Crystal; Symmetry; System; Theory; Remark; Result
CsRbLi4I6; C2/m; -; HSE06@PBE; -; computed band gap 4.46 eV
NbCrAlC; P6_3mc; Ge on the C site, 1 in 8; LDA; -; "lattice constant a 3.023 Å; lattice constant c 12.96 Å; mean distance from the doped site to its 6 nearest neighbours 2.389 Å; change in volume per atom 3.871 %"
Th2SiGeO8; I-4m2; -; PBEsol; -; "hole mass (harmonic mean over directions) 1.377 m_e; shear modulus (Hill average) 56.29 GPa; Young's modulus (Hill average) 152.1 GPa; highest zone-centre vibration of the computed cell 875.2 cm⁻¹; energy of mixing from ThSiO4 and ThGeO4 in the I41/amd structure 4.754 meV/atom; Poisson's ratio (Hill average) 0.351"
double perovskite strontium aluminum tantalate; -; neutral Sr vacancy defect, 40-atom cell, from the pure elements; vdW-DF-cx; doubtful: it includes the strain energy of another functional's geometry; formation energy 9.32 eV